First-principles data

Q: What does harmonic transition-state theory on RPBE//rev-vdW-DF2 give for the reaction Ru(tmm)(CO)3* → Ru(tmm)(CO)2* + CO* on Ru(0001) (tmm: trimethylenemethane) (remark: the saddle is mainly another motion than the bond's breaking)?
A: The base-10 logarithm of the forward reaction rate constant in s⁻¹ at 200 °C is 8.7, the base-10 logarithm of the forward reaction rate constant in s⁻¹ at 300 °C is 9.3, the base-10 logarithm of the forward reaction rate constant in s⁻¹ at 400 °C is 9.8, the log10(k<sub>rev</sub>/s⁻¹) at 300 °C, per site at unit coverages is 0.4 and the log10 of the reactive sticking coefficient at 300 °C is -0.1.